Crystal; Symmetry; Case; Method; Result
rhombohedral Al2CoFe4; R-3m; (10-17)-oriented surface, slab: large; the study of adsorption in BEEF-vdW (on RPBE's structures); spread of the adsorption energy of N over BEEF-vdW's ensemble 0.35 eV
cubic GaFeCo2; Fm-3m; (110)-oriented surface, slab: large; the study of adsorption in BEEF-vdW (on RPBE's structures); "spread of the adsorption energy of N over BEEF-vdW's ensemble 0.29 eV; spread of the adsorption energy of O over BEEF-vdW's ensemble 0.20 eV; spread of the adsorption energy of N less that of O over BEEF-vdW's ensemble 0.24 eV"